According to DFT (r2SCAN), CaZnSi (P-6m2) has a net magnetic moment μ of 0.00 μ_B/atom.
At the DFT (r2SCAN) level, the (110) surface of SrInAlTe4 (P4/nbm) shows a specific surface energy of 0.33 J m-2.
At the DFT (r2SCAN) level, the SrRhAl4Si2(1 0 3) surface (P4/mmm) shows a specific surface energy of 1.10 J m-2.
At the DFT (r2SCAN) level, LuSnO (P4/nmm) shows a heat of formation of -2.30 eV/atom.